First-principles data

compound & theory & result \\
\hline
LuVO$_{4}$ (110)/YVO$_{4}$ (110), lattice match 2 & r2SCAN+rVV10 & ideal work of separation 2.27 J m⁻²; shortest interatomic distance across the interface 2.23 Å; interface dipole potential step ΔV 0.301 eV \\
BeSe (110)/ZnRh$_{2}$O$_{4}$ (110) & r2SCAN+rVV10 & ideal work of separation 1.98 J m⁻²; shortest interatomic distance across the interface 1.50 Å; interface dipole potential step ΔV 0.0490 eV \\
Si (100)/RbLaO$_{2}$ (10$\bar{1}$4) & r2SCAN+rVV10 & ideal work of separation 1.74 J m⁻²; shortest interatomic distance across the interface 1.69 Å; interface dipole potential step ΔV 4.15 eV \\
Li (110)/FeNi (101), lattice match 3 & r2SCAN+rVV10 & ideal work of separation 2.23 J m⁻²; shortest interatomic distance across the interface 2.46 Å; work function difference (Li minus FeNi) -1.73 eV \\